At the transition-state theory on r2SCAN+rVV10 (no better than guessing on published processes) level, the initial uptake of WF6 after the inhibitor aniline (100 Pa; a full layer wherever it stays) on clean TiN(100) versus amorphous SiO2 with a surface OH density of 4.1 per nm² (precursor supplied at 10 Pa) (remark: this method missed its lab check on sticking probabilities; first steps on ideal surfaces, not a film's selectivity; one patch of a glass that a learned potential made; the slab has a lower form; this approach missed its lab check on selectivity; uptake on TiN(100) is rough) shows a base-10 logarithm of the TiN(100)-to-SiO2 uptake rate ratio at 250 °C of -7.2, a base-10 logarithm of the TiN(100)-to-SiO2 uptake rate ratio at 400 °C of -5.3 and a base-10 logarithm of the TiN(100)-to-SiO2 uptake rate ratio at 550 °C of -4.0.